## InGa2AlSb4 (space group Pmm2), pressure: 4 GPa
PET-OMat-S (machine-learned potential) results
lowest zone-center optical phonon frequency (negative if imaginary): 31.49 cm^-1

## Fe3PtNi2 (space group C2/m)
EAM (force field) results
lowest zone-center optical phonon frequency (negative if imaginary): 113.6 cm^-1